{"compound": "tetragonal polymorph of HfO2 (P42/nmc) with 6.25% of its cation sites taken by Si and 6.25% by Ti", "system": "zero pressure, one Hf28Si2Ti2O64 SQS", "method": "r2SCAN+rVV10", "remark": "the tetragonal cell is distorted, and is tetragonal only on average; the cell is held, and may deform if free", "effective polar phonon frequency [cm-1]": 208}